Within RPBE on r2SCAN+rVV10 geometries, a shorted capacitor of polar (Pca21) Hf0.5Zr0.5O2 (001) between W(110) electrodes (8 cation planes thick, ordered alloy, bcc W strained to fit the film, abrupt single-domain model, polarization counted from cubic fluorite, with 1/2 O added and 1/2 H added for each outermost cation at its top interface, at the bottom electrode) (remark: the same calculation in r2SCAN+rVV10 missed its lab check; includes any change in the interface's bonding) is found to have an n-type SBH difference between polarization states (away from minus toward the electrode) of -0.46 eV.